* alpha-Sr2VO4 [I4/mmm], (100) surface, 3.8 Å film: HSE12s net moment 0.14 μB per atom
* tetragonal V2Pd5Au [I4/mmm]: r²SCAN (remark: not the ground state) net moment 0.45 μB per atom
* tetragonal MnCoTe2 [P-4m2]: rVV10 (remark: doubtful) net moment 0.55 μB per atom
* orthorhombic Fe3Al2 (010) surface [Fdd2], film thickness 9.2 Å: GGA-PBEsol net moment 1.23 μB per atom
* tetragonal Co6Pd [I4/mmm]: r²SCAN net moment 1.65 μB per atom
* Ta4WC5, slab model of the (100) surface, ~14 Å thick ({211} of the parent cubic lattice), outermost Ta replaced by V: HSE net moment 0.10 μB per atom
* MgMnRhPt, (110) film, about 9 Å thick: HISS net moment 1.27 μB per atom
* tetragonal TiFe3Al2 (110) surface [P4/mmm], film thickness 12.2 Å: r²SCAN (remark: doubtful) net moment 0.55 μB per atom
* CoS2O6F2 [P-3]: r²SCAN+rVV10 net moment 0.27 μB per atom
* orthorhombic Rh3Co7 (110) surface [Amm2], film thickness 5.8 Å: GGA-PBEsol net moment 1.50 μB per atom
* tetragonal Co3Cu (110) surface [P4/mmm], film thickness 3.5 Å: GGA-PBEsol net moment 1.35 μB per atom
* monoclinic Y2NiF8 [C2/m]: HSEsol net moment 0.18 μB per atom
* tetragonal Pt4Ni3Sn (100) surface [I4/mmm], film thickness 3.9 Å: r²SCAN net moment 0.47 μB per atom
* FeNi5Pt [Imm2]: GGA-PBEsol net moment 0.87 μB per atom
* O'3-NaNiO2 (100) surface [C2/m], film thickness 10.0 Å: GGA-PBEsol net moment 0.25 μB per atom
* trigonal RbNiInCl6 (11-20) surface [P312], film thickness 9.5 Å: SOGGA net moment 0.22 μB per atom
* cubic NbFeIrAl (110) surface [F-43m], film thickness 8.6 Å: r²SCAN+rVV10 net moment 0.36 μB per atom
* rock-salt CeSb (001) surface, film thickness 15.7 Å: r²SCAN (remark: doubtful) net moment 0.50 μB per atom
* tetragonal Na2SrCoO4 (100) surface [I-4], film thickness 14.2 Å: r²SCAN net moment 0.38 μB per atom
* monoclinic MgMnF4 (110) surface [C2/c], film thickness 9.2 Å: r²SCAN+rVV10 net moment 0.83 μB per atom
* SrMn2F6 [P-31m], (10-11) surface, 3.5 Å film: optB88-vdW net moment 1.11 μB per atom
* triclinic TaNb2Mo3Co15Pt3 [P1]: GGA-PBEsol net moment 0.22 μB per atom
* orthorhombic Ni5In (100) surface [Cmmm], film thickness 7.3 Å: r²SCAN net moment 0.46 μB per atom
* orthorhombic Fe2Co3Si3 [Amm2]: HSE net moment 0.99 μB per atom